Computed values

| formula | space group | system | functional | remark | C_Q(³³S) [MHz] | Voronoi atomic spin population ρ [electrons] |
|---|---|---|---|---|---|---|
| monoclinic hafnium oxide | P2_1/c | F–S defect pair (F_i–S_O), charge 0, spin 1/2, on the O site with 3 Hf at a mean 2.08 Å, about C1 symmetry, nucleus: S with 3 O at 2.24 to 2.53 Å, 4 Hf at 2.45 to 2.64 Å and 1 F at 2.54 Å, part of the defect and with the most spin | PBEsol on HSE06 geometries | this charge is never the stable one | -26.4 | 0.467 |